At the r2SCAN+rVV10 level, TlTmS$_2$ (space group #166) (at 300 K) shows a phononic part of the thermal conductivity for heat flow along the crystallographic a axis of 2.3 W/m·K, a lattice contribution to the b-axis thermal conductivity of 2.3 W/m·K and a κ$_L$ along c of 1.3 W/m·K.

According to r2SCAN+U, Cu$_2$NiF$_5$ (space group #63) (at 300 K) (remark: metallic, and in good metals electrons carry most of the heat; the lattice part leaves out scattering by electrons, so may be too high) has a lattice thermal conductivity κ$_L$ of 2.4 W/m·K, a lattice thermal conductivity without isotope scattering of 2.4 W/m·K, a lattice thermal conductivity of a polycrystal with 100 nm grains of 2.0 W/m·K, a thermal diffusivity α (lattice only) of 0.83 mm²/s, a constant-volume volumetric heat capacity ρc_v of 2.86 MJ/(m³ K) and a heat-capacity-weighted anharmonic phonon linewidth as a percentage of frequency of 6.5.